Task: estimate the ωB97M-V/SMD//B3LYP-D4 result for the transition state in the aqueous cleavage of the Ge-H bond of GeH2(SiH3)-H (a cluster model of SiGe) by acid hydrolysis with H3O⁺ (3 further explicit waters, etchant at 1 mol/L, direct path with no adduct; at this point: Ge-O forms, Ge-H breaks and 2 H transfers).
Answer: Wiberg index of the scissile Ge–H bond to the leaving group 0.39, IAO-derived charge of the germanium center 0.45 e, leaving H atom charge (IAO) -0.14 e and forming-bond Ge–O Wiberg index 0.24